r²SCAN+rVV10 predicts that the etch step (*O)SiF3 + NH3(g) → *OH + SiF3(NH2)(g) (NH3 breaking the last Si-O back bond; once the site has reacted with 2 HF) on (101) surface of α-cristobalite SiO2 with a single-silanol density of 4.9 nm⁻² (computational cell spanning 1.63 nm² in the surface plane) (remark: so low a frequency is only rough) has a lower bound on the imaginary frequency of the transition state of 140 cm^-1.